{"compound": "ordered In0.75Al0.25As", "space_group": "P-43m", "system": "Sn at the As position (Sn_As), atomically ordered alloy", "method": "DD-RSH-CAM", "d_min(Sn–Al), q = -1 [angstrom]": 2.59, "distance of the Sn atom from the lattice site, charge -1 [angstrom]": 0.05}